wurtzite ZnO (P63mc), N on O's site next to a vacancy of Zn, charge +1, spin 1, about C1 symmetry, nucleus: Zn with 3 O at 1.93 to 1.96 Å and 1 N at 2.19 Å, 2.19 Å from the atom with the most spin by PBEsol on HSE06 geometries (remark: the isotropic part lacks core polarization) -> isotropic hyperfine coupling constant of ⁶⁷Zn 24.7 MHz, axial hyperfine parameter b(⁶⁷Zn) (where A∥ = a + 2b) 2.84 MHz
ZnGaInO4 (P2/m), N atom occupying an O lattice site (N_O), Ga and Zn ordered in rows, charge 0, spin 1/2, on the O site with 2 Ga and 2 Zn at a mean 2.03 Å, about Cs symmetry, nucleus: Zn with 1 N at 1.98 Å and 3 O at 1.98 to 2.00 Å, 1.98 Å from the atom with the most spin by hybrid DFT (HSE06) (remark: the isotropic part lacks core polarization) -> isotropic hyperfine coupling constant of ⁶⁷Zn -23.3 MHz, axial hyperfine parameter b(⁶⁷Zn) (where A∥ = a + 2b) -1.39 MHz